Computed values

formula	symmetry	method	volume [Å³/atom]
IrW2Ta2	#139	r2SCAN+rVV10	16